HSE06 gives Mo at an interstitial site in alpha-GaN (charge +2, spin 1, about Cs symmetry, nucleus: Ga with 4 N at 1.83 to 2.06 Å and 1 Mo at 2.43 Å, 2.43 Å from the atom with the most spin, mean of 2 alike) an e²qQ/h for ⁶⁹Ga of -60.1 MHz, an EFG asymmetry parameter η of 0.18, an atomic spin population (Voronoi partitioning) of 0.024 electrons, a net s-electron spin within the atom's projector augmented-wave sphere of -0.003 electrons, a l = 1 component of the spin population in the atom's PAW sphere of 0.001 electrons and a d contribution to the site's PAW-sphere spin magnetisation of 0.015 electrons.
r²SCAN on HSE06 geometries predicts that substitutional Sn on the Ga site next to a Ga vacancy defect in monoclinic Ga2O3 (charge -1, spin 1/2, on the Ga site with 4 O at a mean 1.84 Å and the Ga site with 4 O at a mean 1.84 Å, about Cs symmetry, nucleus: Ga with 4 O at 1.83 to 1.86 Å, 3.27 Å from the atom with the most spin, mean of 2 alike) (remark: this charge is never the stable one) has an e²qQ/h for ⁶⁹Ga of 13.4 MHz and an atomic spin population (Voronoi partitioning) of -0.001 electrons.